We ran rev-vdW-DF2 on triclinic Hf2ZrSnS8 (space group P-1) (P-1 configuration) and found that its hole mass (harmonic mean over directions) is 0.695 m_e and its energy relative to the C2/m order is 2.619 meV/atom.
When monoclinic CsTiSe2 (space group C2/c) (biaxial ε_∥ = -1%, (100) plane) is calculated with PBEsol (remark: doubtful: the gap is so narrow that the bands may be inverted), the hole mass (harmonic mean over directions) is 2.871 m_e.
We ran r2SCAN on trigonal AgGaS2 (space group P3m1) (+1.5% strain applied along the [11-20] axis) (remark: doubtful) and found that its hole mass (harmonic mean over directions) is 0.571 m_e.
When double perovskite LiLa2TaO6 (under 6 GPa pressure) is calculated with vdW-DF-C09 (remark: doubtful), the hole mass (harmonic mean over directions) is 1.440 m_e.
We ran LDA on HgI (space group I4/mmm) (at 2 GPa) and found that its hole mass (harmonic mean over directions) is 0.374 m_e.
We ran PBEsol on GaAl3Sb4 (space group P-43m) and found that its hole mass (harmonic mean over directions) is 0.133 m_e.
When C8H4Cl2N2 (space group C2/c) (at 4 GPa) is calculated with r2SCAN+D3(BJ), the hole mass (harmonic mean over directions) is 1.291 m_e.
When tetragonal BaAl2TiO6 (space group P4/mmm) (same cell size and shape as BaAl2HfO6) is calculated with TASK, the hole mass (harmonic mean over directions) is 1.980 m_e.
We ran r2SCAN on monoclinic Na2Li2MgZnTe4 (space group Cm) and found that its hole mass (harmonic mean over directions) is 0.581 m_e.
We ran r2SCAN on rhombohedral Al4SnSe8 (space group R3m) (remark: doubtful: the gap is so narrow that the bands may be inverted) and found that its hole mass (harmonic mean over directions) is 0.663 m_e.
When triclinic C18H14O2S2 (space group P-1) (under 4 GPa pressure) is calculated with SCC-DFTB+LJ (tight binding) (remark: doubtful), the hole mass (harmonic mean over directions) is 2.637 m_e.
Experiment gives SiC (phase not stated) a hole mass of 1 m_e (mean value). We ran PBEsol on tetragonal SiC (space group I-4) (remark: doubtful) and found that its hole mass (harmonic mean over directions) is 0.588 m_e.